Simulation summary

Crystal  Symmetry  Case  Theory  Remark  Result  experiment
TiTaAl  -  (10-10) film, about 8 Å thick  mBEEF  -  theoretical band gap 0.00 eV  -
BaPtAuBiSb (010)  P2$_1$/m  9.6 Å slab  r2SCAN+SOC  doubtful: it includes the strain energy of another functional's geometry  surface energy 0.59 J/m²  -
La$_2$Ru$_2$Al (100)  Immm  4.0 Å slab  rev-vdW-DF2  doubtful: it includes the strain energy of another functional's geometry  surface energy 1.21 J/m²  -
Ba$_3$Ga$_2$Si$_4$  C2/m  -  PET-OMat-S (machine-learned potential)  -  lowest optical phonon at the zone centre (negative if imaginary) -34.77 cm⁻¹  -
Cd2Zn2SeTe3  P3m1  I substituting for Te (site 2 of 3), 1 in 12  r²SCAN  -  lattice constant a 4.414 Å; lattice constant c 14.63 Å; mean distance from the doped site to its 4 nearest neighbours 2.997 Å; change in volume per atom 1.815 %  -
La$_2$FeAlO$_6$  C2/m  point defect $\mathrm{Zn_{Al}}$, substitution level 1/4  r²SCAN  not the ground state  net spin moment of the cell 19 μB; largest spin moment on one atom 3.974 μB  -
VCl2I  Amm2  Pb substituting for V, 1 in 8  r2SCAN+D3(BJ)  doubtful: the average over energy may be far from the value at the Fermi level itself, and can even change the other way  density of states within about 0.4 eV of the Fermi level 0.376 states/eV per atom  -
ScInSi2O7  Imma  -  r²SCAN  -  density 5.284 g/cm³; mean distance to the nearest neighbour 1.852 Å; lattice constant a 6.584 Å; lattice constant b 6.690 Å; lattice constant c 9.358 Å; mean distance from In to its 2 nearest neighbours 2.044 Å  -
MgSn$_7$O$_8$  I4mm  point defect $\mathrm{Bi_{Sn}}$ (site 4 of 7), substitution level 1/14  r2SCAN+D3(BJ)  -  lattice constant a 3.797 Å; lattice constant c 37.32 Å; mean distance from the doped site to its 4 nearest neighbours 2.247 Å; change in volume per atom -2.037 %  -
cobalt monoboride  Cmcm  -  PBEsol+DMFT  -  largest lasting moment of a d shell in the paramagnet 0.111 μB; largest instantaneous moment of a d shell 1.411 μB; mass enhancement of the quasiparticles 1.314  -
IrNi5PtAg  I212121  -  r²SCAN  doubtful  volume 12.6 Å³ per atom  -
Ge$_2$SbS$_3$  P$\bar{1}$  point defect $\mathrm{Va_{Ge}}^{0}$ (3-fold site), supercell size: 36 atoms, reference: pure elements  PET-OMat-S (machine-learned potential)  doubtful: it includes the strain energy of another functional's geometry  defect formation energy 0.82 eV  -
chromium(III) nitride  I4/mmm  -  HISS  -  largest spin moment on one atom 2.587 μB  CrN (phase not stated): ordered moment = 2.4 μB (for Cr, 77 K)
In$_2$GaAlP$_2$As$_2$  C2  -  HSE06  -  theoretical band gap 1.76 eV  -
CaZr$_3$N$_4$  P6$_3$/mmc  point defect $\mathrm{Va_{Ca}}^{0}$, supercell size: 48 atoms, reference: pure elements  r²SCAN  -  defect formation energy 2.38 eV  -
Y6C2NTe3  C2/m  (010) surface, 11.3 Å film  HSE06  doubtful: it includes the strain energy of another functional's geometry  surface energy 1.20 J/m²  -